Simulation summary

## ordered TiW0.5Mo0.5S4 (No. 156), Cl_S center (site 5 of 8), 1 of 24 replaced
PBE+D3(BJ) results
substitutional energy: 1.1 eV

## CdZnSSe (R3m), I substituting for Se, 1 in 7
DFT (r2SCAN) results
remark: doubtful: it includes the strain energy of another functional's geometry
substitutional energy: 1.8 eV

## WTaS2Se2 (No. 156), Sb_Se center (next to 3 W), 1 of 8 replaced
DFT (r2SCAN) results
remark: doubtful: it includes the strain energy of another functional's geometry
substitutional energy: 2.2 eV

## Hf3TiC4 (Cmmm), Zr substituting for Ti, 1 in 4
PET-OMat-S (machine-learned potential) results
substitutional energy: -0.3 eV

## rock salt titanium nitride (No. 225), W_Ti center, 1 of 16 replaced
PET-MAD-S 1.6 (machine-learned potential) results
substitutional energy: 4.0 eV

## Cu (Fm-3m), Fe substituting for Cu, 1 in 27
PET-OMat-S (machine-learned potential) results
substitutional energy: 0.7 eV

## ordered WS1.5Se0.5 (No. 156), Te_S center (site 3 of 3), 1 of 12 replaced
PBE+D3(BJ) results
substitutional energy: 1.5 eV

## Ga2InAl3P3As3 (No. 8), Sn_P center (site 1 of 2), 1 of 9 replaced
DFT (LDA) results
remark: doubtful: it includes the strain energy of another functional's geometry
substitutional energy: 2.1 eV